Calculated properties

When Li2 Nb1 O6 Ta1 [Amm2] is calculated with MACE-MPA-0 (machine-learned potential), the shear modulus (Hill average) is 16.62 GPa, the Young's modulus (Hill average) is 45.87 GPa, the Poisson's ratio (Hill average) is 0.380, the longitudinal speed of sound in a polycrystal is 4.446 km/s, the transverse speed of sound in a polycrystal is 1.958 km/s and the elastic Debye temperature is 268.7 K.

When Ba2 Ca5 [C2/m] is calculated with PET-OMat-S (machine-learned potential), the shear modulus (Hill average) is 5.69 GPa and the Young's modulus (Hill average) is 14.90 GPa.

We ran r2SCAN meta-GGA on In1 O6 Sc2 Y1 [R3] and found that its shear modulus (Hill average) is 72.76 GPa, its Young's modulus (Hill average) is 191.3 GPa, its highest zone-centre vibration of the computed cell is 622.5 cm⁻¹, its Poisson's ratio (Hill average) is 0.315, its longitudinal speed of sound in a polycrystal is 7.245 km/s and its transverse speed of sound in a polycrystal is 3.768 km/s.

As measured, BaSnO3 (Pm-3m) has a shear modulus of 99.9 GPa (cubic, ceramic, 298 K, about 95% dense), a Young's modulus of 244 GPa (cubic, ceramic, 298 K, about 95% dense) and a Poisson's ratio of 0.22 (ceramic, 298 K, 95% dense, derived from measured E and G). When cubic BaSnO3 [Pm-3m] is calculated with DFT-LDA, the shear modulus (Hill average) is 104.2 GPa, the Young's modulus (Hill average) is 259.0 GPa, the elastic constant C11 is 314.1 GPa, the elastic constant C12 is 94.23 GPa, the elastic constant C44 is 100.6 GPa and the Poisson's ratio (Hill average) is 0.242.

In experiments on Cu (Fm-3m), the shear modulus is 44 GPa (fcc), the Young's modulus is 117 GPa (bulk material), the C11 is 168.4 GPa (cubic, single crystal, 298 K), the C12 is 121 GPa (fcc, single crystal, 298 K), the C44 is 75 GPa (cubic, single crystal, 298 K) and the Poisson's ratio is 0.34 (fcc, 293 K). We ran EAM (force field) on Cu [Fm-3m] and found that its shear modulus (Hill average) is 47.95 GPa, its Young's modulus (Hill average) is 128.9 GPa, its elastic constant C11 is 170.0 GPa, its elastic constant C12 is 121.8 GPa, its elastic constant C44 is 75.80 GPa and its Poisson's ratio (Hill average) is 0.344.

When Mg2 N4 Si1 Sn1 [P2_1] is calculated with MACE-MPA-0 (machine-learned potential), the shear modulus (Hill average) is 72.46 GPa, the Young's modulus (Hill average) is 184.8 GPa and the highest zone-centre vibration of the computed cell is 782.7 cm⁻¹.

When C3 Nb1 Ta1 Ti1 [Imm2] is calculated with MACE-MPA-0 (machine-learned potential), the shear modulus (Hill average) is 209.0 GPa and the Young's modulus (Hill average) is 515.6 GPa.

We ran MACE-MPA-0 (machine-learned potential) on Ge2 Pd3 Pt1 Si2 [Cm] and found that its shear modulus (Hill average) is 50.56 GPa, its Young's modulus (Hill average) is 134.9 GPa, its highest zone-centre vibration of the computed cell is 314.6 cm⁻¹ and its energy of mixing from Pd2GeSi and Pt2GeSi in the Cm structure is -6.075 meV/atom.

When PbSnSSe [R3m] is calculated with PET-OMat-S (machine-learned potential), the shear modulus (Hill average) is 13.88 GPa, the Young's modulus (Hill average) is 37.00 GPa, the elastic constant C11 is 67.54 GPa, the elastic constant C12 is 26.43 GPa, the elastic constant C13 is 27.90 GPa and the elastic constant C33 is 41.57 GPa.

When In2PN [P-4m2] is calculated with PET-OMAD-S (machine-learned potential), the shear modulus (Hill average) is 39.76 GPa, the Young's modulus (Hill average) is 104.1 GPa, the energy of mixing from InP and InN in the F-43m structure is 132.9 meV/atom, the Poisson's ratio (Hill average) is 0.310, the longitudinal speed of sound in a polycrystal is 5.033 km/s and the transverse speed of sound in a polycrystal is 2.643 km/s.

When YSc3In2N6 [Pmm2] is calculated with PET-OMat-S (machine-learned potential), the shear modulus (Hill average) is 104.6 GPa and the Young's modulus (Hill average) is 261.1 GPa.

When Cd3 Hg1 Te5 Zn1 [R3m] is calculated with Stillinger-Weber (force field), the shear modulus (Hill average) is 18.78 GPa, the Young's modulus (Hill average) is 49.47 GPa, the elastic constant C11 is 74.85 GPa, the elastic constant C12 is 33.32 GPa, the elastic constant C13 is 29.54 GPa and the elastic constant C33 is 71.75 GPa.